Q: What does HSE06 give for I₆InY in No. 5?
A: The calculated lowest direct bandgap is 2.53 eV, the calculated E_g^SOC is 2.10 eV and the calculated lowest direct bandgap including spin-orbit interaction is 2.21 eV.